Computed values

According to HSE06+D3, Mo₃WTe₂S₂Se₄ in Pm, No. 6 (4 + 4 superlattice) has a theoretical density of 7.369 g/cc, a mean nearest-neighbour distance of 2.498 Å, a unit cell dimension a of 5.668 Å, a length of lattice vector b of 3.282 Å, a c of 26.82 Å and a ∠(a, c) of the conventional cell of 91.58 °.
According to PET-OMat-S (machine-learned potential), Rh₁₀SnPb in Cmmm, No. 65 (2 + 2 superlattice) has a formation energy from the elements of -0.04 eV per atom.